DFT results

Compound & Space group & Theory & Remark & Result \\
\hline
monoclinic As16 Ba12 Na15 Rh1 & No. 8 & r²SCANh & - & formation energy -0.97 eV/atom \\
monoclinic S1 Se1 Sn1 & No. 14 & r²SCAN+rVV10, without spin-orbit coupling, at 300 K & - & density-of-states mass of the electrons 0.29 mₑ; density-of-states mass of the holes 1.32 mₑ \\
Y11NiAl20O48 & F222 & r2SCAN & - & volume 10.7 Å³/atom \\
tetragonal Cu3 Pd2 & No. 123 & r2SCAN & - & bulk modulus 172 GPa \\
monoclinic As1 Cu1 In2 Te2 & No. 9 & r²SCAN+rVV10 & - & formation energy -0.33 eV/atom \\
orthorhombic Co2 Cu1 Ge2 & No. 51 & r2SCAN & - & volume 12.6 Å³/atom \\
CaBi2Ta2O9 & Cmc21 & r2SCAN & - & bulk modulus 83 GPa \\
orthorhombic S2 Se1 Zr2 & No. 70 & r2SCAN & - & theoretical band gap 0.00 eV \\
tetragonal Br1 Lu1 O2 Se2 Y2(110) surface & No. 107 & r2SCAN & - & surface energy 0.95 J/m2 \\
In2W3O12 & Pbcn & r2SCAN & - & energy of a vacancy of O in a face 4.32 eV \\
tetragonal Al23 Bi1 In8 P32 & No. 111 & r²SCANh & - & magnetic moment 0.00 μB/atom \\
Th3Sn2N2 & C2/m & HSE06 & - & theoretical band gap 0.00 eV \\
hexagonal Mn1 Si1 Ta1(131) surface & No. 189 & r2SCAN & - & surface energy 2.31 J/m2 \\
hexagonal Ir1 Ti1 Zn1(20$\bar{2}$1) surface & No. 194 & r2SCAN & - & work function 3.97 eV \\
triclinic Ca4 Hf1 N4 & No. 2 & r²SCAN+rVV10 & - & elongation of the equilibrium shape 1.045; flatness of the equilibrium shape 1.13; share of the equilibrium shape on its main form of face 18 %; mean surface energy of the equilibrium shape 1.32 J/m²; formation energy of a 5 nm particle -1.220 eV per atom; sphericity of the equilibrium shape 0.91 \\
α-bismuth niobate & - & r²SCAN+rVV10 & - & electron effective mass 1.28 m_e \\
tetragonal B2 Cr1 Ti2 & No. 127 & r2SCAN & - & largest atomic moment 1.46 μB; magnetisation 0.00 T; size of the spin polarisation at Fermi level 0.00 %; lead of parallel spins over the best other order -63 meV per magnetic atom \\
hexagonal Nd1 Pd1 Sb1 & No. 194 & r2SCAN & - & bulk modulus 90 GPa \\
orthorhombic Fe1 Gd1 Ni4 & No. 65 & r2SCAN & - & bulk modulus 153 GPa \\
tetragonal Al6 Hf1 Ta1(111) surface & No. 123 & r2SCAN & - & surface energy 1.88 J/m2 \\
rhombohedral Nb1 O24 P6 Sb1 Sn2(01$\bar{1}$2) surface & No. 146 & r2SCAN & may be polar & surface energy 1.06 J/m2 \\
orthorhombic Ge1 Hf1 Te3 & No. 62 & r²SCAN+rVV10 & - & shear modulus 14 GPa; Young's modulus 36 GPa \\
cubic Rh1 Sb1 Th1 & No. 216 & r2SCAN & - & binding energy of a hydrogen-like donor 8.8 meV; orbital radius of a hydrogen-like donor 30.9 Å; static permittivity that screens a point charge 25.7 \\
orthorhombic Ge1 Mn1 V6 & No. 53 & r2SCAN & - & shear modulus 95 GPa; Young's modulus 242 GPa \\